{"formula": "KBr3", "sg": "Pnnm, no. 58", "xc": "r²SCAN+rVV10", "volumetric mass density [g/cm^3]": 3.46, "energy relative to competing phases [meV/atom]": 15, "energy of cohesion [eV atom⁻¹]": 2.36}
{"formula": "Ca2Pd3Al", "sg": "R-3m, no. 166", "xc": "r²SCAN", "smallest principal value of the phonon-limited resistivity tensor at 300 K [μΩ·cm]": 9.81, "maximum-to-minimum directional resistivity ratio": 1.97, "phonon contribution to the resistivity at 77 K (Ziman formula, r2SCAN meta-GGA) [μΩ·cm]": 2.36, "phonon-limited temperature coefficient of resistivity α (r2SCAN, 300 K) [% per K]": 0.363, "τ_Drude (300 K, r2SCAN) [fs]": 16.7, "r2SCAN plasma frequency [eV]": 4.47}
{"formula": "Li3PS4", "sg": "Pnma, no. 62", "xc": "r²SCAN", "calculated minimum direct band gap [eV]": 3.00}
{"formula": "Dy2CCl2", "sg": "P-3m1, no. 164", "case": "temperature: 300", "xc": "Boltzmann equation in r²SCAN+rVV10", "orientation-averaged phonon thermal conductivity at 300 K from r²SCAN Boltzmann transport calculations [W/(m K)]": 8.05, "lattice thermal conductivity along the least conductive direction at 300 K (BTE, r2SCAN) [W/(m K)]": 1.58, "maximum-to-minimum directional phonon thermal conductivity ratio at 300 K from vdW-corrected r²SCAN": 7.1, "mean phonon Γ/ω (r2SCAN+vdW, 300 K) [%]": 1.6, "fractional contribution of intermode tunnelling to κph at T = 300 K from the phonon Boltzmann equation in r2SCAN [%]": 1}